First-principles data

Ag3Zn3Ge2 (Pmm2), neutral Zn vacancy (site 2 of 2), 32-atom cell, from the pure elements by MACE-MPA-0 (machine-learned potential) => E_f 0.08 eV
Co4GeSi3 (R3), Ga substituting for Ge, 1 in 4 by PBEsol (remark: doubtful) => cell spin magnetic moment 0.243 Bohr magnetons, maximum spin magnetic moment on a single atom 0.023 Bohr magnetons
tetragonal Zn2C (#136), (001) surface, d_slab = 6.6 Å by r2SCAN => average DOS within approximately ±0.2 eV of the Fermi level 0.196 states/eV per atom
Ru, (10-10) surface, d_slab = 11.8 Å by PW91 (remark: doubtful: it includes the strain energy of another functional's geometry) => E_surf 2.95 J/m^2
trigonal Ga2BAs3 (#156), (11-20) surface, d_slab = 5.8 Å by PBE => E_surf 0.48 J/m^2
orthorhombic PdNiSi2 (#26), (010) surface, d_slab = 17.5 Å by PBEsol => vacuum work function 4.37 eV
rhombohedral GaF3, (10-10) surface, d_slab = 5.7 Å by HSE06@PBE => E_vac − E_CBM 5.61 eV
orthorhombic Fe2PtNi (#47), (110) surface, d_slab = 6.4 Å by WC (remark: doubtful: it includes the strain energy of another functional's geometry) => E_surf 2.46 J/m^2
Sc2Ta2GaAs (F222), (110) surface, 9.1 Å film by PBE => average DOS within approximately ±0.2 eV of the Fermi level 0.617 states/eV per atom
trigonal PbAs2O6 (#162) by HSE06@PBE => calculated bandgap 3.40 eV
tetragonal MgSc (#123) by LDA => average volume per atom 21.7 Å³ per atom
orthorhombic AlIn2As3 (#36) by PET-OMat-S (machine-learned potential) => heat of formation -0.31 eV per atom
Ta2TiCN2 (Pm) by r2SCAN => average DOS within approximately ±0.4 eV of the Fermi level 0.377 states/eV per atom
monoclinic W3Ge2Si4 (#12), (001) surface, d_slab = 13.5 Å by PBEsol => E_surf 2.93 J/m^2
tetragonal TiWAgCu2 (#107), (110) surface, d_slab = 7.7 Å by PBEsol => vacuum work function 4.27 eV
fluorite-type BaF2 by PBE => cell length a 6.269 angstrom [expt.: a = 6.2 Å (fluorite type)]